DFT results

beta-N4Si3, Pt substituting for Si, charge +1, spin 1/2, about Cs symmetry, nucleus: Si with 4 N at 1.72 to 1.75 Å, 2.98 Å from the atom with the most spin, mean of 2 alike by PBEsol on HSE06 geometries (remark: the isotropic part lacks core polarization) → isotropic HFCC of ²⁹Si -7.96 MHz, anisotropic ²⁹Si hyperfine constant b (A∥ = a + 2b) -0.86 MHz
CH3CH(CH3)OH adsorbed on Si-terminated C49-TiSi2(021) (axes a < c < b) by rev-vdW-DF2 → vibrational zero-point energy change accompanying adsorption 0.03 eV, total net Bader charge summed over the adsorbate atoms -0.06 e, adsorbate-induced work function change, one adsorbate per 1.36 nm² -0.80 eV, largest harmonic frequency of the adsorbed species 3274 cm-1
gas-phase ion-pair process e⁻ + ZrF(OH)3 → ZrF(OH)2⁺ + OH⁻ + e⁻ by ωB97M-V//ωB97X-D3(BJ) (remark: not checked against measurements) → 0 K thermochemical limit for the reaction 10.52 eV
α-Al2O3(0001) (hydroxylated, bridging OH: 15.3 nm⁻²), band of the O-H stretch of weakly hydrogen-bonded OH bonded to two Al (one mode per cell) at the reacting site after the step O-H* + O-HfCl3* → (O)2HfCl2* + HCl (earlier: HfCl4 binds at O-H and loses Cl as HCl), cell area 1.4 nm² by rev-vdW-DF2 (remark: the product may have lower forms) → average length of the stretching bonds 0.981 Å
polar Pca2₁ HfO2 containing Sr on 3.12% of cation sites together with compensating O-site vacancies on 1.56% of O sites, (111)-oriented film at +3% epitaxial strain, biaxial, one Hf31SrO63 special quasirandom structure, uniform switching in which polar layers become spacers and vice versa by PBEsol (remark: the same calculation in r2SCAN+rVV10 missed its lab check; real films switch at far lower fields) → ideal coercive field from the steepest point of the switching energy profile, forward 10.8 MV/cm, intrinsic coercive field from the maximum slope of the switching path, backward 10.8 MV/cm
the gas-phase dissociative ionization e⁻ + InF3(NCMe) → InF2(NCMe)⁺ + F + 2 e⁻, NCMe: acetonitrile by PBE0-D3(BJ)//ωB97X-D3(BJ) (remark: not checked against measurements) → 0 K thermochemical limit for the reaction 11.74 eV
NbF5 + SiH4 → Nb(SiH3)F4 + HF (silylation, gas phase) by transition-state theory with Eckart tunneling on PW6B95-D3(BJ)//ωB97X-D3(BJ) (remark: not checked against measurements) → log₁₀[k_∞(100 °C)/(cm³ molec⁻¹ s⁻¹)] -36.6, log₁₀[k_∞(200 °C)/(cm³ molec⁻¹ s⁻¹)] -31.6, log₁₀[k_∞(300 °C)/(cm³ molec⁻¹ s⁻¹)] -28.2, log₁₀[k_∞(400 °C)/(cm³ molec⁻¹ s⁻¹)] -25.8
B-Nb2O5 (C2/c), S on O's site, on the 8f site with 2 Nb neighbours at a mean 1.94 Å by HSE06 → nearest-neighbor S-O distance (charge state +6) 1.48 Å, displacement of S from the lattice site in charge state +6 1.58 Å, nearest-neighbor S-O distance (charge state +4) 1.55 Å, displacement of S from the lattice site in charge state +4 1.52 Å, nearest-neighbor S-Nb distance (charge state 0) 2.18 Å, displacement of S from the lattice site in charge state 0 0.47 Å
CH3CH2I* dissociation to CH2CH2I* + H* at the (110) surface of tungsten by harmonic transition-state theory on RPBE//rev-vdW-DF2 (remark: further bonds break past the saddle) → base-10 logarithm of the forward reaction rate constant in s⁻¹ at 200 °C 10.1, base-10 logarithm of the forward reaction rate constant in s⁻¹ at 300 °C 10.5, base-10 logarithm of the forward reaction rate constant in s⁻¹ at 400 °C 10.7, log₁₀(k_−1/s⁻¹), reverse step, per site with θ = 1 for each reacting adsorbate, T = 300 °C 8.8, log10 of the probability of reaction per surface impingement from the gas at 300 °C -1.5
polar Pca2₁ ZrO2 containing Dy on 12.5% of cation sites together with compensating O-site vacancies on 3.12% of O sites, at zero stress, single quasirandom Zr28Dy4O62 supercell without domain walls, tensor axes: 1 long axis, 3 along P (P = 0 in fluorite) by LDA (remark: not checked against measurements; a more distorted form of the stress-free polar phase is lower) → piezoelectric coefficient e33 -1.09 C m⁻², piezoelectric coefficient e31 1.20 C m⁻², piezoelectric coefficient e32 -1.11 C m⁻², piezoelectric coefficient e15 0.16 C m⁻², piezoelectric coefficient e24 0.93 C m⁻²
Si(100)-(2×1), with one H on each dimer atom, etch step (*Si)2(*SiH)SiBr + HF(g) → (*Si)2SiBrF + *SiH2 (HF breaking the Si-Si dimer bond), 1.18 nm² cell by HSE06-D3(BJ)//r2SCAN+rVV10 with a ωB97M-V cluster correction (remark: r2SCAN+rVV10 missed its lab check on barriers) → activation barrier relative to the adsorbed reactants 1.86 eV, barrier height relative to the separated reactants 1.58 eV, reverse barrier 2.87 eV
freestanding (001)-oriented ZrO2 thin film 6 cation layers thick, cut from the ferroelectric orthorhombic Pca2_1 phase, biaxially strained by -1.5%, positive and negative faces capped with OH⁻ and H⁺ respectively, 1 of each per 26 Å² cell, polar axis [001] by r2SCAN+rVV10 (remark: not checked against measurements; rough, as the bare film leaves this phase) → E_ads per charge pair put on the faces of the bare film by taking up H2O (negative if favourable) -1.040 eV